I adatom on Ir(111) already carrying 7.8 CO species/nm² (A = 1.03 nm²) was studied in rev-vdW-DF2 (remark: the layer rearranges into a higher form than its reference, and a lower one may exist), where its minimum bond length from adsorbed-species iodine to surface iridium equals 2.73 Å.